{"formula": "non-crystalline SiO2 with 4.1 surface OH groups per square nanometer", "case": "reaction [C2H3O2]* + HfCpCl3 → Cl* + [C2H3O2]Hf(C5H5)Cl2 (HfCpCl3 = trichloro(cyclopentadienyl)hafnium) at a full inhibitor layer of acetic acid (bound by AcOH + OH* → C2H3O2* + H2O; 3.4 per nm²), 1.45 nm² cell", "xc": "rev-vdW-DF2//r²SCAN+rVV10", "remark": "not checked against measurements; an unconfirmed saddle; one patch of a glass that a learned potential made; the slab has a lower form", "apparent barrier (transition state vs. separated reactants) [eV]": 0.33, "reaction barrier from the adsorbed state [eV]": 1.11}
{"formula": "bare Ru(0001) surface", "case": "reaction HfCp(NMe2)3 → C11H22HfN3* + H* (by C-H scission; HfCp(NMe2)3 = (cyclopentadienyl)tris(dimethylamido)hafnium) at a full inhibitor layer of ethanethiol (bound by EtSH → C2H5S* + ½ H2; 6.3 per nm²), 1.57 nm² cell", "xc": "optB88-vdW//r²SCAN+rVV10", "remark": "not checked against measurements; an unconfirmed saddle", "apparent barrier (transition state vs. separated reactants) [eV]": 2.07, "reaction barrier from the adsorbed state [eV]": 2.88, "transition-state energy difference between the inhibited and uninhibited surfaces (inhibited − uninhibited, each at its best site) [eV]": 4.25}